crystal & system & theory & remark & result \\
\hline
Ge(001)-(2×1) with no spectator adsorbates around the reaction site & reaction Ga(C2H5)2* → GaC2H5* + H* + C2H4(g) (β-hydride elimination; the group's β H atom goes to a surface Ge atom that is three or more bonds from its site) at the two atoms of one dimer (Ge-Ga(C2H5)2 and Ge-H), lateral cell area of 2.56 nm² & HSE06-D3(BJ)//r²SCAN+rVV10 & not checked against measurements; the surface rearranged as it relaxed & reaction energy (to the separated products) 0.79 eV; reaction energy (to the adsorbed products, before desorption) 0.34 eV; desorption energy of the gaseous product 0.44 eV \\
gaseous FeCl2(CO)4 & name: tetracarbonyldichloroiron & binary-encounter-Bethe (BEB) theory on Hartree-Fock orbitals with an ωB97M-V threshold & not checked against measurements & electron-impact ionization rate coefficient (Maxwellian electrons, kT = 2 eV) 3.5e-16 m³/s; electron-impact ionization rate coefficient (Maxwellian electrons, kT = 3 eV) 3e-15 m³/s; electron-impact ionization rate coefficient (Maxwellian electrons, kT = 5 eV) 2.1e-14 m³/s; electron-impact ionization rate coefficient (Maxwellian electrons, kT = 10 eV) 1.1e-13 m³/s \\
initially bare 4H-SiC(11-20), after adsorbing 11.2 H per nm² & 1.07 nm² cell & r²SCAN+rVV10 & - & mean Bader charge before the modification (surface C bonded to 1 H of the added atoms) -2.77 e; mean Bader charge after the modification (surface C bonded to 1 H of the added atoms) -2.20 e; mean length of the intact back bonds to Si before the modification (surface C bonded to 1 H of the added atoms) 1.795 Å; mean length of the intact back bonds to Si after the modification (surface C bonded to 1 H of the added atoms) 1.872 Å \\
alpha-quartz GeO$_2$ & S at the O position, spin-polarized, total moment 1 μB at charge state +1 and 0 μB at charge state 0 & DFT-r2SCAN & the same atoms are lower as another defect; such values missed their lab check & emission width at 0 K (electron capture at charge +1) 0.50 eV \\